Computed values

* Lu4Ge3 (I-43d), (332) surface: r2SCAN surface energy σ 1.52 J/m²
* K2MgSn (P63/mmc), elements: metals: r2SCAN ΔE for the lowest-energy site swap of two unlike atoms 1.36 eV
* ordered HfRu2Sn0.5Ge0.5 (P4/mmm), (113) slab: r2SCAN electron work function 4.05 eV
* RbScI3 (P63/mmc): r2SCAN+rVV10 mean atomic volume 38.8 Å^3/atom
* Ca2Ni7 (R-3m): r2SCAN compression modulus 122 GPa
* La2ThHfO7 (Cmcm): r2SCAN+rVV10 mean atomic volume 15.0 Å^3/atom
* Pd4S (tetrapalladium sulfide) (P-421c): r2SCAN theoretical band gap E_g 0.00 eV
* CsBa2CaGe4 (Pmmn), (001) slab: r2SCAN surface energy σ 0.07 J/m²
* CsInO2 (I-42d): HSE06 theoretical E_g^dir 3.37 eV, theoretical band gap with SOC 3.37 eV
* Zr3O3N2 (Cmcm): r2SCAN theoretical band gap E_g 3.26 eV
* Ni5RuAl3Te (P4/nmm): r2SCAN total magnetic moment per atom 0.00 μ_B/atom
* Zn2InGaAs2Te2 (Pm): r2SCAN+rVV10 compression modulus 58 GPa
* K2C2O4·H2O (C2/c): r2SCAN+rVV10 compression modulus 30 GPa
* ZrVGe (P4/nmm), (001) surface: r2SCAN (remark: on (001), next to Zr) activation barrier E_a for dissociative adsorption of CH4(g) calculated with the r2SCAN functional 0.56 eV, dissociation barrier of adsorbed CH4 (r2SCAN) 0.76 eV, r²SCAN transition state energy for dissociative chemisorption of CH4 0.56 eV, CH4 dissociated-state energy with the fragments next to each other (r2SCAN meta-GGA) -0.52 eV
* Fr2Pd3Se4 (Fmmm), neutral Se vacancy, Se-rich: r2SCAN formation energy 2.42 eV
* Hf5O9S (Pca21): HSE06 theoretical E_g^dir 3.27 eV